BaF5Y (space group No. 15), Eu incorporated on the Y sublattice, on 1 of 4 sublattice sites
functional: PBEsol
a-axis lattice constant: 4.402 Å
b-axis length: 16.13 Å
lattice constant c: 5.855 Å
avg. dopant–NN distance (8 neighbors): 2.315 Å
change in average atomic volume: 0.966 %

gallium nitride, (110) film, thickness ≈ 8 Å, In substituted for the outermost Ga
functional: r2SCAN
spectral absorptance of the suspended film at a wavelength of 589 nm: 8.678 %
spectral absorptance of the suspended film at a wavelength of 193 nm: 16.56 %

Nb4Se10W (space group No. 8), neutral Nb monovacancy (site 4 of 4), supercell size: 45 atoms
functional: r2SCAN
average DOS within approximately ±0.4 eV of the Fermi level: 0.573 states/eV per atom

aluminum niobate (space group No. 15)
functional: HSE06
calculated largest E_g near the Fermi energy: 4.258 eV
calculated gap between the highest occupied and lowest unoccupied levels: 4.258 eV

Ta6TiW (space group No. 200), Mo incorporated on the W sublattice, on 1 of 4 sublattice sites
functional: r2SCAN
ΔE_sub: -0.01 eV

BaO3Sb (space group No. 12)
functional: PBEsol
V/N: 15.1 Å^3/atom

Ag7Cu3 (space group No. 38)
functional: PET-OMAD-S (machine-learned potential)
lowest zone-centre optic mode frequency (negative when imaginary): 73.85 cm⁻¹

Y4ScSe7 (space group Cm), neutral Y vacancy (site 2 of 4), 36-atom cell, from the pure elements
functional: HSE06
remark: doubtful: it includes the strain energy of another functional's geometry
ΔE_f: 2.58 eV

CrMnSi2Y (space group No. 119), neutral Y on the Cr site, supercell size: 25 atoms
functional: HISS
average DOS within approximately ±0.4 eV of the Fermi level: 0.262 states/eV per atom
spin polarization near the Fermi level: 12.69 %
total magnetization of the cell: 5.414 Bohr magnetons
maximum site-projected spin moment: 4.057 Bohr magnetons

AlAuHf (space group No. 187), neutral Au on the Hf site, 36-site supercell, all Δμ = 0 relative to the elemental phases
functional: PET-OMAD-S (machine-learned potential)
ΔE_f: 1.15 eV

WPd12In3 (space group P4/mmm), neutral Pd vacancy (site 3 of 5), 32-atom cell
functional: rMS-RPBEl
average DOS within approximately ±0.4 eV of the Fermi level: 0.516 states/eV per atom

Cu2GeLa2Sn (space group No. 187), neutral Sn on the Ge site, 24-site supercell, all Δμ = 0 relative to the elemental phases
functional: r2SCAN
ΔE_f: 0.20 eV

MoSSe3W, neutral Se monovacancy (site 1 of 3) in a sheet, supercell size: 36 atoms
functional: r2SCAN+D3(BJ)-ATM
remark: doubtful
VBM depth below vacuum: 5.72 eV

CuNb6Ni (space group No. 139)
functional: HISS
calculated E_g: 0.00 eV

Ba2F6Mg, (100) film, with a thickness of about 8 Å, orientation given in the ordered crystal's own axes
functional: N12
electron affinity: 1.50 eV

potassium orthovanadate (space group No. 121), (100)-oriented surface, 11.1-Å-thick slab
functional: r2SCAN
electron affinity: 1.00 eV